Simulation summary

With DFT-r2SCAN, we obtain for a vanadium atom occupying a niobium lattice site (7-fold site) in niobium boride Nb3B4 (C2/m) (on 1 of 15 sublattice sites) a substitution energy of 0.20 eV.